Computed values

Compound; Symmetry; System; Method; Remark; Result
ordered Na0.5Li0.5AlSe2 (110) surface; C222_1; 13.2 Å thick film; DFT-PBEsol; -; ionization potential 5.50 eV
WMo2Si6; C222; neutral W vacancy, 36-atom cell, from the pure elements; PW91; doubtful: it includes the strain energy of another functional's geometry; defect formation energy 2.24 eV
cesium scandium indium fluoride (Cs2ScInF6); Fm-3m; -; SevenNet-0 (machine-learned potential); -; volume 21.0 Å³ per atom
SnPS3; R-3; sheet, 1 layer; r2SCAN+rVV10; -; calculated smallest direct gap 2.187 eV
chalcopyrite CuGaSe2; I-42d; (110) surface, 8.0 Å film; rev-vdW-DF2; doubtful: it includes the strain energy of another functional's geometry; surface energy 0.49 J/m²
ordered Sc2Se0.5Te2.5; Cm; two-dimensional structure, 1-layer; rVV10; -; cleavage energy 0.37 J/m²
ordered Sn0.125Si0.375Ge0.5; Pm; neutral germanium vacancy (V_{Ge}) (next to 3 Ge and 1 Si), relative to the pure elements, supercell of 32 atoms; DFT (r2SCAN); doubtful: it includes the strain energy of another functional's geometry; defect formation energy 1.44 eV
VTiP2S6; C2; two-dimensional structure, 1-layer; PBE+D3(BJ); doubtful; cleavage energy 0.42 J/m²